{"formula": "Br2 P1 Sb1 Sr4", "sg": "P2/m, #10", "xc": "r2SCAN", "r²SCAN bandgap excluding SOC [eV]": 1.27}
{"formula": "ordered BaI0.5Cl1.5", "sg": "P-4m2, #115", "xc": "r2SCAN", "r²SCAN bandgap excluding SOC [eV]": 4.82}
{"formula": "Ca1 Ge2 P2", "sg": "P4_2mc, #105", "xc": "r2SCAN", "r²SCAN bandgap excluding SOC [eV]": 0.46}
{"formula": "Al1 Cl4", "sg": "C2/m, #12", "xc": "r2SCAN", "r²SCAN bandgap excluding SOC [eV]": 2.87}